First-principles data

At the r²SCAN+rVV10 level, the (110) surface of Gd2MoO6 (C2/c) shows a surface energy of 1.14 J/m^2.